Computed values

| formula | symmetry | case | method | remark | result |
|---|---|---|---|---|---|
| orthorhombic Si4 Ti1 V1 | Amm2 | manganese at the vanadium position, 1 out of 6 | DFT-PBE | - | density of states within about 0.4 eV of the Fermi energy 0.470 states/eV per atom; spin polarization P close to the Fermi level -0.72 %; net magnetic moment of the simulation cell (spin only) 2.599 μ_B; maximum local spin moment 1.911 μ_B |
| L12 VIr3 | - | neutral oxygen at an interstitial site, 32 atoms/cell | vdW-DF2 | - | density of states within about 0.4 eV of the Fermi energy 0.674 states/eV per atom |
| orthorhombic In4 N1 Sb3 | Amm2 | - | rSCAN | - | density of states within about 0.4 eV of the Fermi energy 0.272 states/eV per atom |
| H-phase Ti2AlC | - | - | AM05 | - | density of states within about 0.4 eV of the Fermi energy 0.407 states/eV per atom |
| rhombohedral Ag2 Al1 Cu2 | R3m | - | DFT-PBEsol | - | density of states within about 0.4 eV of the Fermi energy 0.286 states/eV per atom |
| cubic Ag2 Cu3 Se4 | P-43m | neutral missing silver atom (site 2 of 2), 36 atoms/cell | DFT-PBEsol | - | density of states within about 0.4 eV of the Fermi energy 0.697 states/eV per atom |
| trigonal Mo1 P1 Ru1 | P31m | - | SCAN | doubtful | density of states within about 0.4 eV of the Fermi energy 0.738 states/eV per atom |
| rhombohedral Pt2 Si1 Te1 Y2 | R3m | - | DFT-PBEsol | - | density of states within about 0.4 eV of the Fermi energy 0.106 states/eV per atom |